Compound & Space group & System & Method & Remark & Result & observed \\
\hline
As₄Ru & P2₁/c & - & PET-MAD-S 1.6 (machine-learned potential) & - & bulk elastic modulus 121 GPa & - \\
FeLiP & P4/nmm & - & PET-OMAD-S (machine-learned potential) & - & atomic volume 12.9 Å³ per atom & - \\
Mo₂NbSe₄ & C2/m & +1% [001] uniaxial strain & DFT-PBEsol & - & first-shell Se bond distance (max.) 2.712 Å; mean transverse strain ε_trans -0.318 % & - \\
CsCl & Fm-3m & on the lattice of RbCl & HSE06@PBE & - & computed minimum direct band gap 6.222 eV & unstrained CsCl (CsCl type, Pm-3m): band gap = 8.3 eV (mostly low-temperature values) \\
β-tridymite SiO2 & P63/mmc & at 4 GPa & PBE0@PBE & - & computed bandgap energy 8.03 eV & SiO2 (hexagonal, P3121) at ambient pressure: band gap = 8.9 eV (direct) \\
CGeW₂ & P6₃/mmc & - & DFT (r2SCAN) & - & crystallographic density D_x 14.06 g/cm^3; average nearest-neighbour interatomic distance 2.275 Å; a-axis length 3.181 Å; unit cell dimension c 12.19 Å; mean W-site bond distance (CN = 3) 2.141 Å & - \\
CuSnP2 & I-42d & - & DFT-PBE & - & a-axis length 5.565 Å; unit cell dimension c 11.21 Å; crystallographic density D_x 4.669 g/cm^3; average nearest-neighbour interatomic distance 2.356 Å & - \\
Al₂Zr & Fd-3m & - & DFT-PBEsol & doubtful: differences from other cells or methods may come from unequal k-meshes, smearings or other settings & bulk elastic modulus 120 GPa & - \\
C₂InMn₆Zn & P4/mmm & - & MACE-MPA-0 (machine-learned potential) & - & atomic volume 12.1 Å³ per atom & - \\
ordered Hf₀.₅Zr₀.₅O₂ & I4₁/a & - & DFT-PBE & doubtful: it includes the strain energy of another functional's geometry & total energy with respect to the P-4m2 structure 0.05 meV per atom & - \\
w-BN & P63mc & +0.75% biaxial strain in the (0001) plane & PET-OMAD-S (machine-learned potential) & - & elastic strain energy 2.104 meV per atom; mean in-plane stress (negative in compression) 7.529 GPa & - \\
Ba₃Li₂O₁₃V₄ & I4/mmm & - & DFT (r2SCAN) & - & maximum site-projected spin moment 0.800 μ_B & - \\
LiMgP & Pnma & - & PET-OMAD-S (machine-learned potential) & without LO-TO splitting & maximum zone-center phonon frequency (no LO-TO splitting) 416 cm⁻¹ & - \\
Ge₉Si₂Sn & P3m1 & (0001) plane strained biaxially by +1.2% & DFT-PBEsol & - & elastic strain energy 3.070 meV per atom; mean in-plane stress (negative in compression) 1.782 GPa & - \\
Br₆K₂Re & Fm-3m & in the K₂ReCl₆ lattice & DFT-PBE & - & Voigt–Reuss–Hill shear modulus 11.77 GPa; isotropic Young's modulus in the Voigt–Reuss–Hill (VRH) scheme 31.37 GPa; stiffness matrix element C11 41.52 GPa; stiffness matrix element C12 26.22 GPa; stiffness matrix element C44 15.70 GPa; maximum site-projected spin moment 2.308 μ_B & - \\
Eu5PbGe5 & P-6m2 & - & PBE+U & - & computed E_g sampled on the k-grid (possibly larger than the full-zone gap, set to 0 when less than 0.1 eV) 0.00 eV & - \\
Sb₄SeTe₂ & R-3m & - & PET-MAD-S 1.6 (machine-learned potential) & doubtful: it relaxed to a cell whose proportions differ from the given one's by over 8% & bulk elastic modulus 21 GPa & - \\
Pb3ZrTi2O9 & Cmm2 & +3.6% uniaxial strain along [010], other dimensions held & MACE-MPA-0 (machine-learned potential) & - & elastic strain energy 11.45 meV per atom; stress along the uniaxial loading direction (positive for tension) 6.636 GPa & - \\
TaW₂ & Fmmm & - & EAM (force field) & - & atomic volume 16.4 Å³ per atom & - \\
BiCl₄Tl & Cmmm & - & GLLB-SC & - & hole effective mass (harmonic mean over directions) 0.680 m_0 & - \\
chalcopyrite CuGaSe2 & I-42d & -1% uniaxial strain along [110] & MACE-MPA-0 (machine-learned potential) & - & softest optical mode frequency at q = 0 (negative if unstable) 64.25 cm⁻¹ & - \\
Al₈Ni₃Ti & C222 & - & DFT-PBEsol & - & density of states within about 0.4 eV of the Fermi energy 0.537 states/eV per atom & - \\
InSc3Al2N6 & P3m1 & - & DFT-PBEsol & - & atomic volume 13.1 Å³ per atom & - \\
AgInO & C2/m & - & DFT-PBE & - & density of states within about 0.4 eV of the Fermi energy 0.105 states/eV per atom & - \\